Simulation summary

ordered Cd₀.₇₅Zn₀.₂₅S₀.₅Se₀.₅ [Pm, #6] (-1.5% uniaxial strain parallel to [010]) was studied in Stillinger-Weber (force field), where its energy relative to the unstrained cell equals 1.664 meV/atom and its uniaxial stress, positive in tension equals -1.435 GPa.
Within PET-OMat-S (machine-learned potential), Zr4Nb2C3N3 [P-3m1] (+1.2% uniaxial strain along [11-20]) is found to have an energy relative to the unstrained cell of 1.949 meV/atom and a uniaxial stress, positive in tension of 4.268 GPa.